DFT-HSE06 run on near-interfacial V_O defect with one N atom added, a-SiO2 on a-InGaZnO4, at a depth of 1.3 Å in amorphous InGaZnO4 from interface 1 (remark: one site in one model; the passivant doesn't stay bonded at the defect; includes a wider rearrangement of the stack; an unsure charge correction; this method missed its lab check) finished: transition level above valence band of amorphous InGaZnO4 (+4/+3) = 1.56 eV